Formula  Symmetry  System  Method  Remark  Magnetic moment per atom [Bohr magnetons per atom]
H4MnO2Cl2  C2/m, No. 12  +3% uniaxial strain along [001]  LDA+U  not the ground state  0.6
Cr2Pt3  I4/mmm, No. 139  -  MS0  doubtful  1.0
Eu4Pd5P5  Cmcm  -  PBE+U  -  2.0
CrFe3  R-3m, No. 166  -  PBEsol  -  1.4
RbFeI3  P6_3/mmc, No. 194  spins 90° spiral  PBEsol  -  0.0
RuAg4Cu5  P3m1, No. 156  -  LDA  -  0.0
TiMnPdCd  Pmmm, No. 47  +1.5% biaxial strain in the (010) plane  r2SCAN+SOC  doubtful  0.4
Mn3GaVSe8  R3m  -  PBEsol  doubtful  0.4